Calculated properties

Cu5Ni (10-10) (P-3m1), 8.7 Å thin film / r2SCAN+rVV10 / density of states within about 0.2 eV of the Fermi energy 0.482 states/eV per atom / spin polarization near the Fermi level -30.76 % / highest spin moment of any atom 0.579 μB
Zn3PtCa (110) (Cmcm), 15.4 Å thin film / SOGGA / density of states within about 0.2 eV of the Fermi energy 0.384 states/eV per atom
NiCoLaP2 (I-4m2) / r2SCAN / density of states within about 0.2 eV of the Fermi energy 0.423 states/eV per atom / spin polarization near the Fermi level 9.97 % / highest spin moment of any atom 1.212 μB
WTa5 (010) (Cmmm), 6.9 Å thin film / r2SCAN / density of states within about 0.2 eV of the Fermi energy 1.176 states/eV per atom
Sn2Ni8Sb (001) (Immm), 10.9 Å thin film / HSE06 / density of states within about 0.2 eV of the Fermi energy 0.380 states/eV per atom
CuHfGe2 (100) (P4/nmm), 3.8 Å thin film / PBEsol / density of states within about 0.2 eV of the Fermi energy 0.398 states/eV per atom
Rh6Zn5B (Immm), (001) surface, 12.2 Å film / vdW-DF2 / density of states within about 0.2 eV of the Fermi energy 0.617 states/eV per atom
Ir5WTi6 (010) (Cmmm), 6.4 Å thin film / r2SCAN+D3(BJ)-ATM+SOC / density of states within about 0.2 eV of the Fermi energy 0.828 states/eV per atom
Bi2AuCa (100) (I4/mmm), 11.7 Å thin film / PBEsol / density of states within about 0.2 eV of the Fermi energy 0.482 states/eV per atom
LaIrAl2 (R3m), (11-20) surface, 4.4 Å film / HSE06 / density of states within about 0.2 eV of the Fermi energy 0.616 states/eV per atom
hcp Sn (10-10), 11.7 Å thin film / r2SCAN (remark: doubtful) / density of states within about 0.2 eV of the Fermi energy 0.494 states/eV per atom
Nb3Ru (Cmcm) / PBEsol / density of states within about 0.2 eV of the Fermi energy 0.610 states/eV per atom